SrPbAlNbO6 in Imm2 was studied in r2SCAN, where its formation enthalpy equals -2.6 eV atom⁻¹.
Within r2SCAN, HfBi in Cmcm is found to have a formation enthalpy of -0.2 eV atom⁻¹.
Within r²SCAN+rVV10, Rb2MgGeBr6 in P-3m1 is found to have a calculated density of 3.92 g/cm^3, an energy above the convex hull of competing phases of 27 meV/atom and a cohesive energy of the solid of 3.13 eV atom⁻¹.
thorium diselenide (ThSe₂) in P6̄2m was studied in HSE06, where its calculated electronic band gap equals 0.5 eV.
sodium trifluorostannate (NaSnF₃) in R3c was studied in r2SCAN, where its formation enthalpy equals -2.6 eV atom⁻¹.
CaZnIn₂ in I4/mcm was studied in r²SCAN+rVV10, where its volume per atom equals 23 Å^3/atom.
Within HSE06, Ca₂CdBiAs in Cmc2₁ is found to have a total magnetic moment per atom of 0.0 μB per atom.
BiPd₂I₂ in R3m was studied in PBE, where its volume per atom equals 30 Å^3/atom.
Within PBEsol, C15 HfFe₂ is found to have a phonon contribution to the resistivity at T = 300 K along the best-conducting axis of 19.89 micro-ohm cm, an average phonon-limited current spin polarization of 11 %, a magnitude of the mean spin polarization P of the phonon-limited conductivity of 11 % and a maximum spin polarization of the phonon-limited current over all directions of 11 %.
Within r2SCAN, LiScBe₂Ge₂ in P6₃/mmc is found to have a calculated electronic band gap of 0.0 eV.
Within HSE06, Cs2Zr2O5 in C2/m is found to have a calculated smallest valence-to-conduction band separation at the same k-point of 5.59 eV.
LiLaBe₄C₄ in P4/mmm was studied in r2SCAN, where its total magnetic moment per atom equals 0.0 μB per atom.